{"compound": "MoS2 with 30% WS2, doped with 10^20.7 cm⁻³ Ta, grown at 800 °C with anion share 0.75 and 10^−4 bar of hydrogen, annealed at 675 °C", "method": "Our DFT code (r2SCAN)", "remark": "hydrogen from H2 or its compound with the anion, whichever gives it the lower chemical potential", "log₁₀ of the free-hole density nh in cm⁻³": 20.70, "log10 concentration at the solubility limit (at./cm³)": 20.66, "supersaturation in energy terms [eV]": 0.0272}
{"compound": "P-doped ZnTe (10^18.15 cm⁻³) grown at 750 °C with an anion share of 0.42", "method": "HSE (33% exchange) defect energies with mass action", "log₁₀ of the free-hole density nh in cm⁻³": 18.01, "common logarithm of the compensating charge per cubic centimetre": 13.41, "supersaturation in energy terms [eV]": -0.274}
{"compound": "GaAs, doped with 10^18.85 cm⁻³ Be, grown at 900 °C with anion share 0.5", "method": "VASP (PBEsol with hybrid band edges)", "log₁₀ of the free-hole density nh in cm⁻³": 18.85, "common logarithm of the compensating charge per cubic centimetre": 15.48, "log10 concentration at the solubility limit (at./cm³)": 20.20, "supersaturation in energy terms [eV]": -0.622}
{"compound": "4H-SiC crystal grown in hydrogen (10^−1 bar, 1400 °C, anion share 0.5) with Al incorporated at 10^17.6 cm⁻³ and then heat-treated at 1200 °C", "method": "VASP (PBEsol with hybrid band edges)", "remark": "hydrogen from H2 or its compound with the anion, whichever gives it the lower chemical potential", "log₁₀ of the free-hole density nh in cm⁻³": 15.63, "acceptor transition level relative to the VBM [eV]": 0.354, "common logarithm of the compensating charge per cubic centimetre": 12.98, "supersaturation in energy terms [eV]": -0.813}
{"compound": "4H-SiC crystal grown at 1525 °C (anion share 1) with Al incorporated at 10^17.4 cm⁻³", "method": "Our DFT code (r2SCAN)", "log₁₀ of the free-hole density nh in cm⁻³": 17.02, "supersaturation in energy terms [eV]": -1.55}
{"compound": "4H-SiC, doped with 10^17.4 cm⁻³ Ga, grown at 1600 °C with anion share 1", "method": "VASP (PBEsol with hybrid band edges)", "log₁₀ of the free-hole density nh in cm⁻³": 14.67, "common logarithm of the compensating charge per cubic centimetre": 12.61, "supersaturation in energy terms [eV]": -0.589}
{"compound": "Si:Ga ([Ga] = 10^20.45 cm⁻³) grown at 900 °C", "method": "Our DFT code (r2SCAN)", "log₁₀ of the free-hole density nh in cm⁻³": 20.45, "acceptor transition level relative to the VBM [eV]": 0.0398}
{"compound": "Be-doped BP (10^17 cm⁻³) grown at 1100 °C with an anion share of 1", "method": "VASP (PBEsol with hybrid band edges)", "log₁₀ of the free-hole density nh in cm⁻³": 16.92}
{"compound": "niobium-doped WS2 containing 10 mol% WSe2, with a dopant concentration of 10^20.56 cm⁻³, after growth in 10^−4 bar of hydrogen at 1100 °C and anion share 0.77 followed by annealing at 550 °C", "method": "HSE06 defect energies in mass action", "remark": "hydrogen from H2 or its compound with the anion, whichever gives it the lower chemical potential", "log₁₀ of the free-hole density nh in cm⁻³": 20.56, "supersaturation in energy terms [eV]": -0.0845}
{"compound": "Be-doped GaP (10^18 cm⁻³) grown at 600 °C with an anion share of 0.7", "method": "HSE (33% exact exchange) defect energies in mass action", "log₁₀ of the free-hole density nh in cm⁻³": 17.91, "log10 concentration at the solubility limit (at./cm³)": 17.48, "supersaturation in energy terms [eV]": 0.178}
{"compound": "Si, doped with 10^20.41 cm⁻³ B, grown at 1200 °C", "method": "HSE (25% exact exchange in Si, 33% in Ge) defect energies with mass action", "log₁₀ of the free-hole density nh in cm⁻³": 20.41, "supersaturation in energy terms [eV]": 0.426}
{"compound": "Zn-doped GaAs (10^17.65 cm⁻³) grown at 800 °C with an anion share of 1", "method": "HSE (33% exact exchange) defect energies in mass action", "log₁₀ of the free-hole density nh in cm⁻³": 17.53, "log10 concentration at the solubility limit (at./cm³)": 19.50, "supersaturation in energy terms [eV]": -0.768}
{"compound": "SnS-based alloy (SnSe fraction: 50%, dopant: Na, doping level: 10^16/cm³, growth temp.: 320 °C, anion share: 1)", "method": "Our DFT code (r2SCAN)", "log₁₀ of the free-hole density nh in cm⁻³": 19.48, "log10 concentration at the solubility limit (at./cm³)": 20.07, "supersaturation in energy terms [eV]": -0.582}
{"compound": "CuAlO2 with 17% CuGaO2, doped with 10^16 cm⁻³ Zn, grown at 1100 °C with anion share 1 and copper share 1", "method": "Our DFT code (r2SCAN)", "log₁₀ of the free-hole density nh in cm⁻³": 19.51, "common logarithm of the compensating charge per cubic centimetre": 14.86, "log10 concentration at the solubility limit (at./cm³)": 20.36, "supersaturation in energy terms [eV]": -1.20}
{"compound": "GaP-based alloy (GaAs fraction: 37%, dopant: Be, doping level: 10^19.15/cm³, growth temp.: 950 °C, anion share: 0.4)", "method": "Our DFT code (r2SCAN)", "log₁₀ of the free-hole density nh in cm⁻³": 19.15, "acceptor transition level relative to the VBM [eV]": 0.0322, "supersaturation in energy terms [eV]": -0.623}
{"compound": "Si–30% Ge alloy with boron doping of 10^18.7 cm⁻³, grown at 700 °C under a hydrogen partial pressure of 10^−2 bar and post-annealed at 475 °C", "method": "VASP (PBEsol with hybrid band edges)", "log₁₀ of the free-hole density nh in cm⁻³": 18.70, "log10 concentration at the solubility limit (at./cm³)": 18.76, "supersaturation in energy terms [eV]": -0.0195}